Computed values

[DFT (r2SCAN)] ScWN3 (C2/c): ρ = 6.44 g/cm³, formation energy with respect to competing phases = 19 meV/atom, cohesive energy = 6.40 eV/atom